DFT results

- hexagonal gallium mononitride, Ge–F complex (Ge_Ga–Fᵢ), charge 0, atom: Ge with 4 N at 1.92 to 1.94 Å and 1 F at 1.95 Å, part of the defect: HSE06 ΔSCF on r2SCAN geometries (remark: such values missed their lab check) Ge 2p binding energy minus that of germanium substituting for gallium in charge state +1 -0.50 eV
- gas-phase reaction in which the acetylacetonate complex Ir(acac)(CO)₂ oxidatively adds H₂ to afford IrH₂(acac)(CO)₂, acac: acetylacetonate: PBE0-D3(BJ)//ωB97X-D3(BJ) (remark: the same calculation in ωB97M-V missed its lab check on transition metals' reaction enthalpies) enthalpy of reaction at 298 K 1.5 kJ/mol